| Crystal | System | Theory | Remark | Site-averaged initial-state O 1s CLBE shift relative to the same sites without the defect [eV] |
|---|---|---|---|---|
| a-Ga-Zn-O (cation ratio Ga:Zn = 1:5) | 10 non-hydroxyl O atoms (those within 4 Å of the defect) at interstitial H (charge -1; as a hydroxyl; nearest metals Zn at 2.3 Å, Zn at 2.3 Å, Zn at 2.4 Å, Zn at 2.6 Å and Zn at 2.9 Å) | r2SCAN | not checked against measurements; a learned potential made the glass; it may ionize in a larger cell; metals trap two of the electrons, and in HSE06 such forms are almost never as stable as charge +1; includes a lasting rearrangement of the glass; without the cell's charged background, about 0.2 eV higher per unit of positive charge | 0.04 |
| a-Ga-Zn-O (cation ratio Ga:Zn = 1:2) | 12 O atoms (those within 4 Å of the defect) at interstitial H (charge -1; as H on metal; nearest metals Zn at 1.7 Å, Zn at 1.8 Å, Zn at 1.9 Å, Zn at 2.6 Å and Zn at 3.3 Å) | r2SCAN | not checked against measurements; a learned potential made the glass; usually not the lowest form at this charge; without the cell's charged background, about 0.2 eV higher per unit of positive charge | -0.03 |
| amorphous In-Zn oxide (In:Zn = 5:1) | 13 O atoms (those within 4 Å of the defect) at an O vacancy holding one H (charge +1; as H on metal; the missing O was bonded to 3 In; nearest metals In at 2.0 Å, In at 2.3 Å, In at 2.3 Å, Zn at 3.0 Å and In at 3.4 Å) | r2SCAN | not checked against measurements; a learned potential made the glass; without the cell's charged background, about 0.2 eV higher per unit of positive charge | 0.18 |
| amorphous In-Ga-Zn oxide (In:Ga:Zn = 2:3:1) | 13 O atoms (those within 4 Å of the defect) at an O vacancy (charge +2; the missing O was bonded to 1 In and 2 Ga; nearest metals In at 2.0 Å, Ga at 2.3 Å, Ga at 2.5 Å, Ga at 3.5 Å and Ga at 3.7 Å) | r2SCAN | not checked against measurements; a learned potential made the glass; includes a lasting rearrangement of the glass; without the cell's charged background, about 0.2 eV higher per unit of positive charge | -0.01 |
| a-In-Ga-O (cation ratio In:Ga = 2:1) | 12 O atoms (those within 4 Å of the defect) at interstitial H (charge -1; as H on metal; nearest metals In at 1.9 Å, In at 2.0 Å, In at 2.3 Å, Ga at 3.2 Å and In at 3.3 Å) | r2SCAN | not checked against measurements; a learned potential made the glass; usually not the lowest form at this charge; without the cell's charged background, about 0.2 eV higher per unit of positive charge | -0.26 |
| amorphous In-Zn oxide (In:Zn = 1:2) | 12 O atoms (those within 4 Å of the defect) at an O vacancy (charge +2; the missing O was bonded to 2 In and 1 Zn; nearest metals In at 2.1 Å, Zn at 2.2 Å, In at 2.3 Å, Zn at 2.6 Å and Zn at 3.2 Å) | r2SCAN | not checked against measurements; a learned potential made the glass; without the cell's charged background, about 0.2 eV higher per unit of positive charge | 0.16 |
| a-Ga-Zn-O (cation ratio Ga:Zn = 5:1) | 12 O atoms (those within 4 Å of the defect) at an O vacancy holding one H (charge +1; as H on metal; the missing O was bonded to 3 Ga; nearest metals Ga at 1.8 Å, Ga at 2.3 Å, Ga at 3.1 Å, Zn at 3.1 Å and Ga at 3.5 Å) | r2SCAN | not checked against measurements; a learned potential made the glass; without the cell's charged background, about 0.2 eV higher per unit of positive charge | 0.15 |
| amorphous indium gallium zinc oxide with an atomic ratio of In:Ga:Zn = 2:1:1 | 19 O atoms (those within 4 Å of the defect) at an O vacancy holding two H (charge 0; as two H on metals; the missing O was bonded to 1 In, 2 Ga and 1 Zn; nearest metals Ga at 1.7 Å, Zn at 1.8 Å, In at 2.2 Å, Ga at 3.1 Å and In at 3.7 Å) | r2SCAN | not checked against measurements; a learned potential made the glass | -0.20 |
| amorphous indium gallium zinc oxide with an atomic ratio of In:Ga:Zn = 4:1:1 | 15 O atoms (those within 4 Å of the defect) at an O vacancy holding one H (charge -1; as H on metal; the missing O was bonded to 4 In; nearest metals In at 1.8 Å, In at 2.1 Å, In at 2.5 Å, In at 2.5 Å and Ga at 3.4 Å) | r2SCAN | not checked against measurements; a learned potential made the glass; it may ionize in a larger cell; metals trap two of the electrons, and in HSE06 such forms are almost never as stable as charge +1; without the cell's charged background, about 0.2 eV higher per unit of positive charge | 0.00 |
| a-Ga-Zn-O (cation ratio Ga:Zn = 2:1) | 13 non-hydroxyl O atoms (those within 4 Å of the defect) at interstitial H (charge -1; as a hydroxyl; nearest metals Ga at 2.4 Å, Ga at 2.4 Å, Ga at 2.6 Å, Ga at 2.9 Å and Ga at 3.0 Å) | r2SCAN | not checked against measurements; a learned potential made the glass; metals trap two of the electrons; includes a lasting rearrangement of the glass; without the cell's charged background, about 0.2 eV higher per unit of positive charge | -0.23 |
| a-In-Ga-O (cation ratio In:Ga = 1:1) | 14 O atoms (those within 4 Å of the defect) at an O vacancy holding one H (charge +1; as H on metal; the missing O was bonded to 1 In and 2 Ga; nearest metals Ga at 1.9 Å, In at 2.2 Å, Ga at 2.4 Å, Ga at 2.9 Å and Ga at 3.5 Å) | r2SCAN | not checked against measurements; a learned potential made the glass; without the cell's charged background, about 0.2 eV higher per unit of positive charge | 0.23 |
| amorphous In-Ga oxide (In:Ga = 3:1) | 15 O atoms (those within 4 Å of the defect) at an O vacancy holding one H (charge +1; as H on metal; the missing O was bonded to 3 In and 1 Ga; nearest metals Ga at 2.0 Å, In at 2.1 Å, In at 2.2 Å, In at 2.4 Å and In at 3.6 Å) | r2SCAN | not checked against measurements; a learned potential made the glass; without the cell's charged background, about 0.2 eV higher per unit of positive charge | 0.18 |